| Compound | System | Method | Remark | Result |
|---|---|---|---|---|
| amorphous In-Ga-Zn oxide (In:Ga:Zn = 3:1:1) | O atom (neighbours In at 2.09 Å (which has 5 O), In at 2.17 Å (5 O), In at 2.19 Å (5 O); 2.44 Å from the defect) at an O vacancy (charge +2; the missing O was bonded to 4 In; nearest metals In at 2.3 Å, In at 2.4 Å, In at 2.5 Å, In at 2.6 Å and In at 3.6 Å) | LAK ΔSCF on r2SCAN geometries | not checked against measurements; a learned potential made the glass; without the cell's charged background, about 0.2 eV higher per unit of positive charge | oxygen 1s core-level binding energy minus its mean value in the film without defects 0.26 eV |
| amorphous InGaZnO4 (cooled at 3 K/ps) | O atom (of a hydroxyl; neighbours Ga at 1.88 Å (which has 4 O), In at 2.18 Å (6 O); H at 0.997 Å; 1.0 Å from the defect) at interstitial H (charge +1; as a hydroxyl; nearest metals Ga at 2.3 Å, In at 2.5 Å, In at 2.8 Å, In at 3.1 Å and Zn at 3.2 Å) | LAK ΔSCF on r2SCAN geometries | a learned potential made the glass; without the cell's charged background, about 0.2 eV higher per unit of positive charge | oxygen 1s core-level binding energy minus its mean value in the film without defects 1.39 eV |
| non-crystalline In–Ga–Zn oxide with [In]:[Ga]:[Zn] = 4:1:1 | O atom (neighbours Zn at 2.05 Å (which has 6 O), In at 2.11 Å (5 O), In at 2.15 Å (5 O), In at 2.25 Å (6 O)), defect-free quenched configuration #1 | LAK ΔSCF on r2SCAN geometries | not checked against measurements; a learned potential made the glass | oxygen 1s core-level binding energy minus its mean value in the film without defects -0.33 eV |
| a-ZrO₂/a-Al₂O₃ stack | O atom (bonded to 1 H at 0.98 Å and 2 Al at 1.77 to 1.92 Å; bonded to the added H; 2.6 Å into the amorphous Al2O3 from the interface) at interstitial H (charge +1; 1.6 Å into the amorphous Al2O3 from the interface) in a stack | HSE06 ΔSCF | atoms' shifts narrowly missed their lab check; one small model of the interface | O 1s core-level shift (CLS) referenced to the same atom in the defect-free cell 2.40 eV |
| non-crystalline In–Ga–Zn oxide with [In]:[Ga]:[Zn] = 2:3:1 | O atom (neighbours Ga at 1.83 Å (which has 4 O), Ga at 1.85 Å (4 O), In at 2.19 Å (6 O)), defect-free quenched configuration #1 | HSE06 ΔSCF on r2SCAN geometries | not checked against measurements; a learned potential made the glass | oxygen 1s core-level binding energy minus its mean value in the film without defects 0.42 eV |
| hydroxylated (1̄11) surface of monoclinic ZrO₂ with 4.5 bridging OH groups per nm² | O atom (bonded to Mo; accepting an H bond from O) of intact adsorbed MoO2Cl2, areal coverage of 0.75 per square nanometer | HSE06 ΔSCF on r2SCAN+rVV10 geometries | not checked against measurements; a bond of the surface opens | O 1s binding energy minus that of O bonded to Mo in gaseous MoO₂Cl₂ -2.70 eV |
| bare Si(100) in the p(2×2) buckled-dimer reconstruction | O atom (in CHO2; bonded to C) of reacted HCOOH (split into CHO2 (on Si) and H (on Si)), areal coverage of 0.85 per square nanometer | r2SCAN ΔSCF on r2SCAN+rVV10 geometries | not checked against measurements; other products may be lower; less sure, as electrons probably drifted into a level that the hole pulls down | O 1s binding energy minus that of O bonded to C in gaseous HCOOH -1.99 eV; O 1s BE shift due to final-state effects, referenced to O bound to C in HCOOH vapor -2.41 eV |
| non-crystalline In–Ga–Zn oxide with [In]:[Ga]:[Zn] = 1:4:1 | O atom (neighbours Ga at 1.78 Å (which has 4 O), Ga at 1.79 Å (4 O); 2.95 Å from the defect) at an O vacancy holding one H (charge -1; as H on metal; the missing O was bonded to 3 Ga; nearest metals Ga at 1.5 Å, Ga at 1.6 Å, Ga at 2.1 Å, Ga at 2.7 Å and Ga at 3.4 Å) | HSE06 ΔSCF on r2SCAN geometries | not checked against measurements; a learned potential made the glass; metals trap two of the electrons, and in HSE06 such forms are almost never as stable as charge +1; without the cell's charged background, about 0.2 eV higher per unit of positive charge | oxygen 1s core-level binding energy minus its mean value in the film without defects -0.76 eV |
| 0.25 ML O(fcc)/Ir(111)-(2×2) | O atom (in CO; bonded to C) of reacted CoCp(CO)2 (split into C6H5CoO (on Ir) and CO (on Ir)), areal coverage of 0.98 per square nanometer | PBEsol ΔSCF on r2SCAN+rVV10 geometries | not checked against measurements; other products may be lower | core-level O 1s binding-energy shift (relative to O bonded to C in gaseous CoCp(CO)2, after adding the adsorbate-free surface's work function) -1.06 eV |
| hydroxylated α-Al₂O₃(0001) surface with 15.3 bridging OH groups per nm² | O atom (in a molecule with no bond to the surface; bonded to C; accepting 3 H bonds from O) of intact adsorbed hexafluoroacetylacetone (enol), areal coverage of 0.73 per square nanometer | PBEsol ΔSCF on r2SCAN+rVV10 geometries | not checked against measurements; at best metastable, as a reacted form is lower; less sure, as electrons probably drifted into a level that the hole pulls down; a charge-transfer final state, so the main line may lie higher | core-level O 1s binding-energy shift (relative to O bonded to C in gaseous Hhfac) -1.64 eV |
| a-Al₂O₃/a-InGa₃Zn₂O₈ stack | O atom (bonded to 4 Al at 1.80 to 2.07 Å; 4.6 Å into the amorphous Al2O3 from the interface) in a stack | PBEsol ΔSCF on HSE06 geometries | atoms' shifts narrowly missed their lab check; one small model of the interface; includes this model's interface dipole | ΔEB(O 1s) referenced to the average line position inside the a-InGa₃Zn₂O₈ layer 0.63 eV; initial-state ΔBE(O 1s) vs. mean line in the a-InGa₃Zn₂O₈ interior -0.50 eV; core-hole screening contribution to the O 1s shift with respect to the average line in the interior of the amorphous InGa₃Zn₂O₈ 1.13 eV |
| In-Zn-O in the amorphous phase (In:Zn at. ratio 1:5) | O atom (of those within 4 Å) whose 1s level changes most at an O vacancy (charge +2) | r2SCAN ΔSCF | not checked against measurements; a learned potential made the glass; without the cell's charged background, about 0.2 eV higher per unit of positive charge; some sites include a lasting rearrangement of the glass | average O 1s binding energy shift of 8 sites with respect to the O average in the defect-free film 0.09 eV; O 1s BE shift vs. the defect-free film's O mean (lowest of 8 sites) -0.67 eV; Eb(O 1s, highest of 8 sites) − Eb(O 1s, defect-free film mean) 0.69 eV; O 1s core-level binding energy shift relative to the O average in the defect-free film, averaged over the 3 sites bonded to 1 In and 3 Zn 0.24 eV; O 1s ⟨ΔEb⟩ over the 4 sites with bonds to 4 Zn (zero at the mean O binding energy of the film without defects) 0.18 eV |